| Formula | Method | Remark | Zero-point correction to the energy relative to the free gas (at the transition state for passing through) [eV] |
|---|---|---|---|
| one NH₃ molecule on free-standing monolayer 1H-MoS₂ with a vacancy of one Mo and all its six S neighbours | r²SCAN+rVV10 | the empty opening is metastable; the gas bonds to the opening on its way, and may stay there; the molecule can also react with the sheet | 0.008 |
| one H2 molecule on free-standing graphene with a ten-atom hole (two fused rings) whose 8 rim atoms each carry one H | r²SCAN+rVV10 | - | 0.072 |